MoCo2Pt (space group I4/mmm), at 2.5 GPa | TPSS | calculated bandgap: 0.00 eV
Sc3Ti5P8 (space group R-3m) | PBEsol+DMFT | calculated bandgap: 0.00 eV